Computed values

Q: What does r²SCAN+rVV10 give for AuSiF<sub>6</sub> in P-1?
A: The net spin moment is 0.12 Bohr magnetons per atom.

Task: estimate the HSE06 result for indium orthotantalate in I4<sub>1</sub>md.
Answer: high-frequency dielectric constant 4.34, refractive index 2.08, double refraction 0.078, normal-incidence reflectance below the band gap 0.123 and electronic contribution to the polarizability 9.29 Å³ per formula unit